First-principles data

According to ωB97M-V//ωB97X-D3(BJ), gaseous MoF(NH2) (name: amidofluoromolybdenum) (remark: a ground state's spin is unsure) has a Mo 5s share of the extra electron's orbital in the relaxed anion of 70 %, a Mo 4d share of the extra electron's orbital in the relaxed anion of 26 % and a root-mean-square radius of the extra electron's orbital in the relaxed anion of 2.4 Å.

At the ωB97M-V//ωB97X-D3(BJ) level, gaseous Mo(CO)2(PMe3) (name: dicarbonyl(trimethylphosphine)molybdenum) shows a Mo 5s share of the extra electron's orbital in the relaxed anion of 52 %, a Mo 4d share of the extra electron's orbital in the relaxed anion of 7 %, a C 2s share of the extra electron's orbital in the relaxed anion of 6 %, a C 2p share of the extra electron's orbital in the relaxed anion of 5 %, a share of the extra electron's orbital in the relaxed anion that lies outside the free atoms' occupied shells of 24 % and a root-mean-square radius of the extra electron's orbital in the relaxed anion of 2.6 Å.

At the ωB97M-V//ωB97X-D3(BJ) level, gaseous Mo(NtBu)(NMe2) (name: (tert-butylimido)(dimethylamido)molybdenum) shows a Mo 5s share of the extra electron's orbital in the relaxed anion of 62 %, a Mo 4d share of the extra electron's orbital in the relaxed anion of 32 % and a root-mean-square radius of the extra electron's orbital in the relaxed anion of 2.2 Å.

At the ωB97M-V//ωB97X-D3(BJ) level, gaseous Mo(NH2)2 (name: diamidomolybdenum) shows a Mo 5s share of the extra electron's orbital in the relaxed anion of 69 %, a Mo 4d share of the extra electron's orbital in the relaxed anion of 24 %, a share of the extra electron's orbital in the relaxed anion that lies outside the free atoms' occupied shells of 5 % and a root-mean-square radius of the extra electron's orbital in the relaxed anion of 2.6 Å.

At the ωB97M-V//ωB97X-D3(BJ) level, gaseous Mo(CO)(NH3) (name: ammine(carbonyl)molybdenum) (remark: spin-contaminated) shows a Mo 5s share of the extra electron's orbital in the relaxed anion of 51 %, a Mo 4d share of the extra electron's orbital in the relaxed anion of 9 %, a H 1s share of the extra electron's orbital in the relaxed anion of 7 %, a N 2s share of the extra electron's orbital in the relaxed anion of 4 %, a share of the extra electron's orbital in the relaxed anion that lies outside the free atoms' occupied shells of 28 % and a root-mean-square radius of the extra electron's orbital in the relaxed anion of 3.5 Å.

At the ωB97M-V//ωB97X-D3(BJ) level, gaseous Mo(NMe2) (name: (dimethylamido)molybdenum) shows a Mo 5s share of the extra electron's orbital in the relaxed anion of 85 %, a Mo 4d share of the extra electron's orbital in the relaxed anion of 4 %, a share of the extra electron's orbital in the relaxed anion that lies outside the free atoms' occupied shells of 10 % and a root-mean-square radius of the extra electron's orbital in the relaxed anion of 2.8 Å.

According to ωB97M-V//ωB97X-D3(BJ), gaseous Mo(NtBu)(NH2) (name: amido(tert-butylimido)molybdenum) has a Mo 5s share of the extra electron's orbital in the relaxed anion of 64 %, a Mo 4d share of the extra electron's orbital in the relaxed anion of 30 % and a root-mean-square radius of the extra electron's orbital in the relaxed anion of 2.3 Å.